DFT results

formula & case & functional & remark & E$_m$ of the substitutional Cl–Ir vacancy pair along [$\bar{1}$01] [eV] & E$_m$ of the substitutional Cl–Ir vacancy pair along [1$\bar{2}$1] [eV] & Cl interstitial/interstitialcy migration energy, [$\bar{1}$01] direction [eV] & Cl interstitial/interstitialcy migration energy, [1$\bar{2}$1] direction [eV] \\
\hline
Cl diffusion along the coincidence interface of Ir(111) with two sheets of graphene & cell matching 13:16, misorientation 13.9°, strain on graphene -0.5%/-0.5% & r2SCAN+rVV10 & the same calculation in r2SCAN missed its lab check; an idealized interface & 2.12 & 2.12 & 0.65 & 0.65 \\